Compound & Symmetry & Case & Method & N(E) within ~0.2 eV of EF [states/eV per atom] \\
\hline
orthorhombic CoCuAl2 & Cmmm, no. 65 & (010)-oriented surface, 5.6 Å film & DFT-PBE & 0.781 \\